Simulation summary

Crystal  Symmetry  Case  Theory  Remark  Theoretical bandgap [eV]  experimental value
A15 Zr3Sn  -  -  AM05  -  0.00  band gap = 0 eV (A15, a metal, no gap)
HfZrSeO5  Pm  -  rev-vdW-DF2  -  0.78  -
C6F6  P21/c, monoclinic  -  HSE06+D3(BJ)  -  4.72  C6F6 (fluorographene): optical gap = 3.1 eV (fluorinated graphene paper, approximate, optical transmission)
Fe2PdAl2B2  Cmmm, orthorhombic  -2.4% biaxial strain in the (001) plane, other dimensions held  HISS  -  0.00  -
Cr2Se3  P-31c, trigonal  +3% biaxial strain in the (0001) plane, other dimensions held  r²SCAN  -  0.00  -
Zr2Fe2GeSb  I-42d, tetragonal  no spin  LAK  -  0.00  -
NbMo3Se6Te2  P3m1, trigonal  -0.8% biaxial strain in the (0001) plane  HSE06+D3(BJ)  -  0.00  -
SO2  Aea2, orthorhombic  -2% uniaxial strain along [010]  HSE06+D3  -  4.51  -
Pt2PdNi4  R3m, rhombohedral  no spin  HSEsol  -  0.00  -
In4N2AsSb  P-4m2, tetragonal  +1.5% uniaxial strain along [100], other dimensions held  GGA-PBEsol  -  0.00  -
CaMgCu2P2  P-3m1, trigonal  -  r²SCAN  -  0.00  -
Ba2TiSnO6  P4/mmm  -  PBE0  -  4.09  -
Fe2Ga2Te5  P-3m1, trigonal  -  PBEsol+DMFT  not the ground state  0.00  -
CaBi2SnO6  R3, rhombohedral  -  SCAN  -  3.33  -
corundum-type Mg4Ta2O9  P-3c1  +0.75% biaxial strain in the (0001) plane  HSE06  -  5.88  -
La6Co2Pd  P-31m, trigonal  -  r²SCAN  -  0.00  -
ZnSbAs  P3m1, trigonal  -4.5% biaxial strain in the (0001) plane, other dimensions held  HSE06  -  0.00  -
AlBiS  Cmc21, orthorhombic  -3% biaxial strain in the (001) plane, other dimensions held  HSE06  -  0.00  -
Cs2LiCrH6  P-3m1, trigonal  spins alternating (10-11) planes  HSE06  -  4.68  -
NiV2O6  Cmmm, orthorhombic  on the lattice of NiTa2O6  HSE06  -  1.71  -
LaNiAs2  P4/nmm  +2% biaxial strain in the (001) plane  HISS+SOC  -  0.00  -
Sc2Ti2BiSb  I4mm, tetragonal  -  r²SCAN+rVV10  -  0.00  -
Mg2CdZnS4  P3m1, trigonal  P3m1 order with 40% unlike pairs  mBJ  -  3.42  -
COSe  R3m, rhombohedral  at 4 GPa  HSE06+D3  -  4.45  -